Gd-doped wurtzite GaN with Gd on 33.3% of cation sites ((0001) film, 0% epitaxial strain, one Ga₃₂Gd₁₆N₄₈ SQS supercell, single-domain state) was studied in DFT-LDA (remark: not checked against measurements), where its e33 equals 1.69 C/m², its e31 equals -0.70 C/m², its e15 equals -0.38 C/m² and its e31,f equals -1.61 C/m².

Within DFT (r2SCAN), wurtzite AlN with Ca on 12.5% of the cation sites and Sn on 12.5% of the cation sites (stress-free, one quasi-random Al36Ca6Sn6N48 cell, single domain) (remark: not checked against measurements) is found to have an e33 of 1.46 C/m², an e31 of -0.59 C/m², an e15 of -0.34 C/m² and an e31,f of -1.12 C/m².

calcium- and zirconium-codoped wurtzite AlN, with 25% and 25% of cation sites occupied, respectively (fully relaxed, single Al₂₄Ca₁₂Zr₁₂N₄₈ SQS, single domain) was studied in hybrid DFT (HSE06) (remark: not checked against measurements), where its e33 equals 2.78 C/m², its e31 equals -0.51 C/m², its e15 equals -0.27 C/m² and its e31,f equals -2.55 C/m².

charge-compensated Al/Ge co-doped polar orthorhombic HfO₂ (Pca2_1) with Al on 12.5% and Ge on 6.25% of cation sites and vacancies on 3.12% of O sites (zero external stress, one Hf₂₆Al₄Ge₂O₆₂ SQS supercell, one domain, index 1 for the long axis and 3 for the polar axis, pointing along P relative to fluorite) was studied in DFT-LDA (remark: not checked against measurements; the polar phase is strongly distorted), where its e33 equals -0.85 C/m², its e31 equals -0.48 C/m², its e32 equals -0.91 C/m², its e15 equals 0.05 C/m² and its e24 equals 0.69 C/m².

Within DFT (r2SCAN), polar orthorhombic (Pca21) ZrO2 with Ce on 6.25% of the cation sites, with the dopants filling adjacent cation planes in turn, normal to the polar phase's b axis (stress-free, Zr30Ce2O64 cell, single domain, axis 1 the long one and 3 along the polarization as counted from fluorite) (remark: not checked against measurements) is found to have an e33 of -1.65 C/m², an e31 of -1.92 C/m², an e32 of -1.93 C/m², an e15 of -0.28 C/m² and an e24 of 0.73 C/m².

Sc-doped wurtzite AlN with Sc on 25% of cation sites ((0001) film, 0% epitaxial strain, one Al₃₆Sc₁₂N₄₈ SQS supercell, single-domain state) was studied in DFT-LDA (remark: not checked against measurements), where its e33 equals 2.50 C/m², its e31 equals -0.79 C/m², its e15 equals -0.29 C/m² and its e31,f equals -2.27 C/m².

Within r2SCAN+rVV10, wurtzite AlN with La on 25% of the cation sites, with the dopants filling whole columns along c (stress-free, Al36La12N48 cell, single domain) (remark: not checked against measurements) is found to have an e33 of 0.79 C/m², an e31 of -0.39 C/m², an e15 of -0.52 C/m² and an e31,f of -0.58 C/m².

Within r2SCAN+rVV10, charge-compensated Y/Ge co-doped polar orthorhombic Hf₀.₅Zr₀.₅O₂ (Pca2_1) with Y on 6.25% and Ge on 3.12% of cation sites and vacancies on 1.56% of O sites (zero external stress, one Zr₁₅Hf₁₄Y₂GeO₆₃ SQS supercell, one domain, index 1 for the long axis and 3 for the polar axis, pointing along P relative to fluorite) (remark: not checked against measurements; functionals disagree widely) is found to have an e33 of -1.18 C/m².